Simulation summary

transition-state theory with Eckart tunneling on r2SCAN-D4//ωB97X-D3(BJ) run on protonolysis reaction BBr2F(g) + HF(g) → BBrF2(g) + HBr(g) (remark: the same calculation in ωB97M-V missed its lab check on rates) finished: log10 of the bimolecular rate constant in cm³/(molecule·s) at 100 °C (high-pressure limit) = -17.2, log10 of the bimolecular rate constant in cm³/(molecule·s) at 200 °C (high-pressure limit) = -16.3, log10 of the bimolecular rate constant in cm³/(molecule·s) at 300 °C (high-pressure limit) = -15.7, log10 of the bimolecular rate constant in cm³/(molecule·s) at 400 °C (high-pressure limit) = -15.2
transition-state theory with Eckart tunneling on CCSD(T)//ωB97X-D3(BJ) run on protonolysis reaction WO(CH3O)Cl3(g) + CH3OH(g) → WO(CH3O)2Cl2(g) + HCl(g) (remark: the same calculation in ωB97M-V missed its lab check on rates; overstated, as the saddle lies below the reactants; its basis overbinds saddles with such heavy atoms, so the barrier is probably too low) finished: log10 of the bimolecular rate constant in cm³/(molecule·s) at 100 °C (high-pressure limit) = -13.4, log10 of the bimolecular rate constant in cm³/(molecule·s) at 200 °C (high-pressure limit) = -13.6, log10 of the bimolecular rate constant in cm³/(molecule·s) at 300 °C (high-pressure limit) = -13.8, log10 of the bimolecular rate constant in cm³/(molecule·s) at 400 °C (high-pressure limit) = -13.8